Computed values

GeSi (space group R-3m) by r²SCAN => volume 21.4 A^3/atom